Calculated properties

r2SCAN+SOC predicts that a Li dopant on a Si site in O2Si (space group I-42d) (25% Li doping) has a net spin magnetisation per cell of 3 μ_B, a maximum atom-resolved spin moment of 0.624 μ_B and a largest single-atom μ_orb (magnitude) of 0.003 μ_B.

vdW-DF-cx gives Bi2PbS4 (space group R-3m) an effective mass of electrons of 0.22 mₑ.